Q: What does rVV10 give for Zr2SSeTe2 in R3m?
A: The lattice constant a is 3.810 angstrom, the c lattice constant is 39.97 angstrom, the calculated density is 5.439 g/cm^3 and the average nearest-neighbour interatomic distance is 2.762 angstrom.

Q: What does hybrid DFT (HSE06) give for Ba1 Mg1 Se2 in Cm, no. 8?
A: The theoretical band gap is 2.7 eV.

Task: estimate the DFT-LDA result for Zr4RuAlN2 in P-6m2.
Answer: N(E) within ~0.2 eV of EF 0.502 states/eV per atom

Q: What does DFT (PBEsol) give for Cd2 S1 Se3 Sn1 in Cm, no. 8?
A: The compression modulus is 26 GPa.

Q: What does hybrid DFT (HSE06) give for Ca1 Cd1 F6 Hg1 in Imm2, no. 44?
A: The theoretical band gap is 4.6 eV.

Task: estimate the hybrid DFT (HSE06) result for Pt2 Y3 Zn1 in P4/mmm, no. 123.
Answer: theoretical band gap 0.0 eV

Q: What does DFT (r2SCAN) give for LiSc2TaO6 in R3?
A: The lowest ω_opt(Γ) (< 0 if imaginary) is 161.9 cm^-1.

Q: What does AM05 give for Mo2 N4 Nb1 Zr1 in Pmm2, no. 25?
A: The N(E) within ~0.2 eV of EF is 0.297 states/eV per atom.

Q: What does TASK give for P1 S3 Sn1 in R-3, no. 148?
A: The theoretical minimum direct band gap is 2.557 eV.

Q: What does DFT (PBEsol) give for Ga1 Gd3 O6 in R3, no. 146?
A: The theoretical band gap is 3.1 eV.

Task: estimate the DFT (PBEsol) result for Ga4AlN3As2 in Imm2 (remark: without LO-TO splitting).
Answer: highest Γ-point phonon frequency 675 cm^-1

Task: estimate the DFT (r2SCAN) result for Mg1 Se7 Y4 in Cm, no. 8 (+3% strain along [010], no Poisson relaxation) (remark: doubtful: this method may have relaxed the cell to another structure than the given one; without LO-TO splitting).
Answer: highest Γ-point phonon frequency 243 cm^-1